With DFT-PBEsol, we obtain for K2Ag2CuPdS4 (Cm) (remark: doubtful: the cell's symmetry or starting geometry may have kept it from a lower structure) a density of states within about 0.2 eV of the Fermi level of 0.303 states/eV per atom.
Calculations on MgCdHg2S4 (magnesium cadmium mercury sulfide) (P3m1, no. 156) with DFT-PBEsol (remark: doubtful: the gap is so narrow that the bands may be inverted) yield a hole mass (harmonic mean over directions) of 0.158 m_e.
With DFT (r2SCAN), we obtain for GdKSe2 (R-3m) a shear modulus (Hill average) of 25.10 GPa, a Young's modulus (Hill average) of 62.44 GPa, an elastic constant C11 of 82.57 GPa, an elastic constant C12 of 23.67 GPa, an elastic constant C13 of 23.38 GPa and an elastic constant C33 of 62.48 GPa.
Calculations on La4GeAsTe2 (P2/m, no. 10) (-0.5% (010) biaxial strain) with hybrid DFT (HSE06) yield a calculated band gap of 0.00 eV.